Simulation summary

Crystal, Space group, Method, Real part of the dielectric function at 633 nm, Imaginary permittivity ε″ at 633 nm
PtBa2P2, C2/m, r2SCAN+rVV10, 4.1, 7.9